| crystal | symmetry | case | functional | atomic volume [Å3/atom] |
|---|---|---|---|---|
| HfSiCSn | Cm, no. 8 | under an applied pressure of 0.5 GPa | PET-OMAD-S (machine-learned potential) | 17.6 |
| Ti2N2O | Cmc21 | - | PBE | 16.7 |
| Al11Ga | Amm2, no. 38 | - | RPBE | 16.7 |
| Sn3GeO8 | C2/m, no. 12 | (001) in-plane biaxial strain of +1.5% | PBEsol | 11.6 |
| Ge5Si | I-4m2, no. 119 | - | CHGNet 0.3.0 (machine-learned potential) | 23.3 |
| Ni2SeS | P-6m2, no. 187 | under uniaxial strain of +1% in the [1-100] direction | PBE | 14.5 |
| GaBNP | P3m1, no. 156 | under an applied pressure of 4 GPa | rev-vdW-DF2 | 12.4 |
| Sn4Ni3Co3TeS3 | Cm, no. 8 | under uniaxial strain of -2.4% in the [010] direction | PET-OMAD-S (machine-learned potential) | 15.9 |